Simulation summary

clean (110) surface of molybdenum, Mo(CO)6 adsorbed on a full inhibitor layer of 2,2,6,6-tetramethyl-3,5-heptanedione (enol) (bound by Hthd → C11H19O2* + ½ H2; 1.3 per nm²), less one molecule per cell,, 1.54 nm² supercell / r2SCAN+rVV10 (remark: the adsorbed molecule has taken so much charge that it has all but reacted) / shortest distance from the molecule's C to the surface's Mo 2.02 Å / height of the precursor's Mo above the undisturbed layer's top heavy atom -2.1 Å / net Bader charge of the adsorbed molecule -3.71 e